ωB97X-D3(BJ) gives gaseous SiMe(NHMe) (name: methyl(methylamido)silicon) a zero-point energy correction of 2.491 eV. ωB97X-D3(BJ) predicts that gaseous disilazane has a zero-point energy correction of 1.819 eV. ωB97X-D3(BJ) predicts that gaseous RhF3 (name: rhodium trifluoride) has a zero-point energy correction of 0.154 eV. ωB97X-D3(BJ) predicts that gaseous BBr3(CO)⁻ (doublet, anion of: tribromo(carbonyl)boron) has a zero-point energy correction of 0.358 eV, a lowest harmonic frequency of 47 cm⁻¹ and a harmonic wavenumber of the highest-frequency mode of 1930 cm⁻¹. ωB97X-D3(BJ) gives gaseous PHMe (name: hydrido(methyl)phosphorus) a zero-point energy correction of 1.212 eV, a lowest harmonic frequency of 241 cm⁻¹ and a harmonic wavenumber of the highest-frequency mode of 3156 cm⁻¹. ωB97X-D3(BJ) predicts that gaseous Ti(NH2)4⁻ (doublet, anion of: tetraamidotitanium) has a zero-point energy correction of 2.616 eV. ωB97X-D3(BJ) predicts that gaseous (SiMe2O)3 (name: hexamethylcyclotrisiloxane) has a zero-point energy correction of 6.523 eV. ωB97X-D3(BJ) gives gaseous Ga(SiH3) (name: (silyl)gallium) a zero-point energy correction of 0.629 eV, a lowest harmonic frequency of 272 cm⁻¹ and a harmonic wavenumber of the highest-frequency mode of 2181 cm⁻¹. ωB97X-D3(BJ) predicts that gaseous ReBr4 (name: rhenium tetrabromide) has a zero-point energy correction of 0.089 eV, a lowest harmonic frequency of 32 cm⁻¹ and a harmonic wavenumber of the highest-frequency mode of 314 cm⁻¹. ωB97X-D3(BJ) gives gaseous YBr⁺ (doublet, cation of: yttrium monobromide) a zero-point energy correction of 0.021 eV and a harmonic vibrational wavenumber of 335 cm⁻¹. ωB97X-D3(BJ) gives gaseous IrCl(OH) (name: chloro(hydroxo)iridium) a zero-point energy correction of 0.368 eV. ωB97X-D3(BJ) predicts that gaseous ReMe4⁺ (triplet, cation of: tetramethylrhenium) has a zero-point energy correction of 3.857 eV. ωB97X-D3(BJ) predicts that gaseous YO(OH) (name: hydroxooxoyttrium) has a zero-point energy correction of 0.401 eV. ωB97X-D3(BJ) gives gaseous LiBr⁺ (doublet, cation of: lithium bromide) a zero-point energy correction of 0.020 eV and a harmonic vibrational wavenumber of 329 cm⁻¹. ωB97X-D3(BJ) predicts that gaseous RhCp(thf)⁺ (doublet, cation of: (cyclopentadienyl)(tetrahydrofuran)rhodium) has a zero-point energy correction of 5.563 eV. ωB97X-D3(BJ) gives gaseous Ti(OMe)3(SMe)⁺ (doublet, cation of: (methanethiolato)trimethoxotitanium) a zero-point energy correction of 4.486 eV. ωB97X-D3(BJ) predicts that gaseous InClBr⁻ (singlet, anion of: bromochloroindium) has a zero-point energy correction of 0.031 eV. ωB97X-D3(BJ) gives gaseous BO2 (name: boron dioxide) a zero-point energy correction of 0.193 eV. ωB97X-D3(BJ) predicts that gaseous MoSF2⁻ (quartet, anion of: difluorosulfidomolybdenum) has a zero-point energy correction of 0.131 eV. ωB97X-D3(BJ) predicts that gaseous PdH(acac)⁺ (doublet, rearranged, cation of: (acetylacetonato)hydridopalladium) has a zero-point energy correction of 3.402 eV. ωB97X-D3(BJ) predicts that gaseous CuClBr⁻ (singlet, anion of: bromochlorocopper) has a zero-point energy correction of 0.048 eV. ωB97X-D3(BJ) predicts that gaseous GeCl(OEt) (name: chloro(ethoxo)germanium) has a zero-point energy correction of 1.968 eV. ωB97X-D3(BJ) gives gaseous AlBr3(py)⁺ (doublet, cation of: tribromo(pyridine)aluminium) a zero-point energy correction of 2.620 eV. ωB97X-D3(BJ) gives gaseous SnH2(NMe3)⁻ (doublet, in loosely held pieces, anion of: dihydrido(trimethylamine)tin) a zero-point energy correction of 3.567 eV. ωB97X-D3(BJ) gives gaseous TaF⁺ (quartet, cation of: tantalum monofluoride) a zero-point energy correction of 0.050 eV and a harmonic vibrational wavenumber of 799 cm⁻¹. ωB97X-D3(BJ) gives gaseous Cu(OAc) (name: (acetato)copper) a zero-point energy correction of 1.386 eV and a harmonic wavenumber of the highest-frequency mode of 3190 cm⁻¹. ωB97X-D3(BJ) gives gaseous Ta(NtBu)(NEt2)2⁻ (singlet, anion of: (tert-butylimido)bis(diethylamido)tantalum) a zero-point energy correction of 10.967 eV. ωB97X-D3(BJ) gives gaseous In(MeCp)Me (name: methyl(methylcyclopentadienyl)indium) a zero-point energy correction of 3.967 eV. ωB97X-D3(BJ) predicts that gaseous GaH3(NMe3)⁻ (doublet, in loosely held pieces, anion of: trihydrido(trimethylamine)gallium) (remark: the ion is at best metastable) has a zero-point energy correction of 3.770 eV. ωB97X-D3(BJ) gives gaseous TaHCl⁻ (triplet, anion of: chlorohydridotantalum) (remark: a ground state's spin is unsure) a zero-point energy correction of 0.133 eV. ωB97X-D3(BJ) gives gaseous In(NHMe)⁻ (doublet, anion of: (methylamido)indium) (remark: more diffuse functions might bind the anion more) a zero-point energy correction of 1.406 eV, a lowest harmonic frequency of 113 cm⁻¹ and a harmonic wavenumber of the highest-frequency mode of 3574 cm⁻¹. ωB97X-D3(BJ) predicts that gaseous Mg(SMe)2⁻ (doublet, anion of: bis(methanethiolato)magnesium) has a zero-point energy correction of 2.108 eV.